Calculated properties

At the GGA-PBEsol level, MgPb2Sn2Se5 in R3m shows an E_f of -0.62 eV/atom.
At the GGA-PBEsol level, barium gallium niobium oxide (Ba2GaNbO6) in Fm-3m, no. 225 shows an E_f of -2.82 eV/atom.
At the RPA@r²SCAN level, aluminum hafnium titanium nitride (AlHfTi2N4) in P2/m, no. 10 shows an E_f of -1.57 eV/atom.
According to rev-vdW-DF2, Ti2TaMoS8 in Pmm2 has an E_f of -1.21 eV/atom.
According to PET-OMat-S (machine-learned potential), cesium iron selenide (Cs2FeSe2) in Ibam, no. 72 has an E_f of -0.80 eV/atom.
According to HSE, intermetallic HfPd9Ga2 in P4/mmm, no. 123 has an E_f of -0.78 eV/atom.
At the r²SCAN level, intermetallic La4CuAg2In in R-3m, no. 166 shows an E_f of -0.33 eV/atom.
According to r²SCAN, mercury beryllium telluride (Hg3Be2Te5) in R-3m, no. 166 (remark: doubtful: it includes the strain energy of another functional's geometry) has an E_f of 0.05 eV/atom.
According to HSE, intermetallic Ta3TiV2Pt2 in I4mm, no. 107 has an E_f of -0.48 eV/atom.
At the GGA-PBEsol level, scandium aluminum oxide (Sc3AlO6) in R3, no. 146 shows an E_f of -3.47 eV/atom.
At the r²SCAN level, AgScTe2 in I-42d shows an E_f of -0.80 eV/atom.
At the HSE level, GaAl5B2N8 in P3m1, no. 156 shows an E_f of -1.12 eV/atom.